According to r2SCAN meta-GGA, Au4CuSr2Ge3 in P-4m2 has a Sr 4d PDOS at E_F (states/eV/Sr atom) of 0.34, a Cu 3d PDOS at E_F (states/eV/Cu atom) of 0.083, an Au 5d PDOS at E_F (states/eV/Au atom) of 0.11, a Ge 4s PDOS at E_F (states/eV/Ge atom) of 0.051 and a Ge 4p PDOS at E_F (states/eV/Ge atom) of 0.49.
According to r2SCAN+rVV10, C9H12BrNO3S in P-1 has an electron effective mass along an axis tilted 19 degrees from [110] of 5.5 m₀, an electron effective mass along an axis tilted 20 degrees from [1−1−1] of 7.0 m₀ and an electron effective mass along an axis tilted 8 degrees from [101] of 33 m₀.
According to r2SCAN meta-GGA, Rh2La7Te2 in Cm has a mean atoms-in-molecules (AIM) basin volume for La of 28.6 Å^3, a mean atoms-in-molecules (AIM) basin volume for Rh of 33.0 Å^3 and a mean atoms-in-molecules (AIM) basin volume for Te of 41.2 Å^3.
At the r2SCAN+rVV10 level, AgBa2O in P2_1/c shows a bare plasma frequency ω_pl of 2.18 eV, an rms band velocity at the Fermi level of 3.15 ×10⁵ m/s, a bulk resistivity × electron mean free path of 35.7 ×10⁻¹⁶ Ω m², a minimum plasma frequency of 0.86 eV, a largest intraband plasma frequency of 3.12 eV and a ρλ along the most favorable axis of 17.6 ×10⁻¹⁶ Ω m².
According to HSE06 hybrid DFT, YKFr2I6 in Fm-3m has a computed band gap E_g of 4.31 eV.
According to r2SCAN+rVV10, C12H28N2O4Pd in P-1 has an average partial charge on nitrogen by Bader partitioning of -1.07 e, an average partial charge on hydrogen by Bader partitioning of 0.06 e, an average partial charge on palladium by Bader partitioning of 0.82 e, an average partial charge on carbon by Bader partitioning of 0.38 e and an average partial charge on oxygen by Bader partitioning of -1.23 e.
According to r2SCAN meta-GGA, La4ZnAl in C2/m has an elastic stiffness C44 of 24.8 GPa, an elastic stiffness C55 of 25.9 GPa, an elastic stiffness C66 of 31.9 GPa, an elastic stiffness C15 of -12.2 GPa, an elastic stiffness C25 of -0.5 GPa and an elastic stiffness C35 of 6.5 GPa.
According to r2SCAN+rVV10, SnPu2Cl8 in C2/m has a volume of 26.4 Å^3/atom.